Calculated properties

## Ni5Co2Sn [I4/mmm]
PBEsol+DMFT results
largest screened d-shell local moment in the paramagnetic phase: 1.176 μ_B
highest instantaneous on-site magnetic moment of the d electrons: 1.719 μ_B
effective mass enhancement: 2.533

## FeMnNi3 [Cmcm]
r2SCAN results
net spin moment: 1.8 μB/atom

## Cu2CdSiTe4 [Ama2]
HSE06 results
calculated energy band gap: 1.2 eV

## BaNbSbO6 [P312]
PET-OMAD-S (machine-learned potential) results
lowest q = 0 optical phonon frequency ν_opt (minus sign if imaginary): 79.49 cm^-1

## GaMnIr2 [P4/mmm]
PBEsol+SOC results
net spin moment: 1.0 μB/atom

## Hg5STe4 [Imm2], +1% biaxial strain in the (010) plane
PBEsol results
volume per atom: 33 A^3/atom

## SrCuSn [P6_3/mmc]
r2SCAN results
B0: 49 GPa

## CrMnCo4Al2 [P4/mmm]
SevenNet-l3i5 (machine-learned potential) results
B0: 215 GPa

## Sn3PbO8 [Pm]
MACE-MPA-0 (machine-learned potential) results
remark: doubtful: it relaxed to a cell whose proportions differ from the given one's by over 8%
volume per atom: 13 A^3/atom

## Rb2Na3Br5 [C2/m], +0.5% uniaxial strain along [001]
r2SCAN results
calculated energy band gap: 4.7 eV

## Cd3SnTe3S [Cm]
PBEsol results
formation enthalpy: -0.3 eV/atom

## Cu2HgSnS2Se2 [P1], at 2 GPa
PBEsol results
volume per atom: 22 A^3/atom